Q: What does HISS give for vacant O site near the boundary between non-crystalline Al2O3 and non-crystalline SiO2 (1.2 Å into the amorphous Al2O3 from interface 2, at a site bonded to 2 Al) (remark: one site in one model; a metastable level in HSE06; the same calculation in HSE06 missed its lab check)?
A: The Fermi level above the amorphous Al2O3 VBM at which charge states +1 and 0 have equal formation energy is 3.01 eV.